Task: estimate the DFT-r2SCAN result for L21 NdCu2In.
Answer: unscreened plasma energy of the conduction electrons 4.43 eV, lowest plasmon excitation energy 12.44 eV, solar energy absorption of an opaque layer 46 %, daylight transmission at 10 nm thickness 23 % and mean imaginary part of the interband dielectric function from 800 to 2500 nm 25

Task: estimate the DFT-r2SCAN result for tetragonal PdCu2Au9 [P4/mmm, No. 123].
Answer: unscreened plasma energy of the conduction electrons 7.54 eV, unscreened plasma energy (minimum over polarisation directions) 7.46 eV, plasmonic figure of merit −ε′/ε″ at 633 nm 0.98, solar energy absorption of an opaque layer 26 %, daylight transmission at 10 nm thickness 41 % and spectral extent of optical hyperbolicity 0.00 eV

Q: What does DFT-r2SCAN give for trigonal CaIn6Sn2 [P-3m1, No. 164]?
A: The unscreened plasma energy of the conduction electrons is 5.83 eV, the unscreened plasma energy (minimum over polarisation directions) is 3.76 eV, the lowest plasmon excitation energy is 11.65 eV, the plasmonic figure of merit −ε′/ε″ at 633 nm is 1.5, the solar energy absorption of an opaque layer is 17 % and the daylight transmission at 10 nm thickness is 14 %.

Q: What does DFT-r2SCAN give for tetragonal Nd2CdGe2 [P4/mbm, No. 127]?
A: The unscreened plasma energy of the conduction electrons is 2.70 eV, the unscreened plasma energy (minimum over polarisation directions) is 2.48 eV, the lowest plasmon excitation energy is 14.03 eV, the solar energy absorption of an opaque layer is 51 %, the daylight transmission at 10 nm thickness is 21 % and the spectral extent of optical hyperbolicity is 0.00 eV.